DFT results

compound, symmetry, functional, result, expt.
PbFe2O4, P6322, r2SCAN+U, density 5.91 g/cm³, -
LiAgCu2Se2, P4mm, DFT (r2SCAN), density 6.55 g/cm³; cohesive energy 3.30 eV/atom; states at Fermi level 0.012 per eV per atom, -
Sr2CaP2, P3m1, LAK, density 2.99 g/cm³; energy above competing phases 30 meV/atom, -
Zn3FeAlO6, R3m, r2SCAN+U, density 5.16 g/cm³; energy above competing phases 130 meV/atom, -
LuCuTe2, P3m1, vdW-DF-cx, density 7.69 g/cm³; energy above competing phases 43 meV/atom, -
IrTeI, P3m1, r2SCAN+D4, density 8.76 g/cm³; energy above competing phases 57 meV/atom, -
NiMnF4, P21/c, r2SCAN+U, density 4.74 g/cm³; energy above competing phases 22 meV/atom, -
FeAsS (iron arsenic sulfide), Fdd2, DFT (r2SCAN), density 6.32 g/cm³; energy above competing phases 19 meV/atom; cohesive energy 3.84 eV/atom, "FeAsS (arsenopyrite, P21/c): density = 6.162 g/cm³ (X-ray density)"
Rb5NaSe3, Amm2, r2SCAN+rVV10, density 3.64 g/cm³; energy above competing phases 25 meV/atom; cohesive energy 2.74 eV/atom, -
FeMo3O6, Pc, r2SCAN+U, density 6.20 g/cm³, -
Rb3B2Cl9, P-1, r2SCAN+rVV10, density 2.50 g/cm³; energy above competing phases 108 meV/atom; cohesive energy 3.53 eV/atom, -
Li3NbO4, P63/mmc, DFT-LDA, density 3.72 g/cm³, -